r²SCAN+U predicts that KLuTi₂O₆ in R3, rhombohedral has a volume per atom of 12 Å^3/atom.